AuNi2Zn in P4/mmm, #123; HISS (remark: doubtful: the cell isn't fully relaxed); calculated E_gap 0.0 eV
Ba4O3 in R-3m; r²SCAN; volume 26 Å^3/atom
Yb6TaO12 in R-3; MACE-MPA-0 (machine-learned potential) (remark: doubtful: this method may have relaxed the cell to another structure than the given one); volume 13 Å^3/atom
RbNbO3 in P4mm; rSCAN (remark: doubtful: it relaxed to a cell whose proportions differ from the given one's by over 8%); calculated E_gap 2.0 eV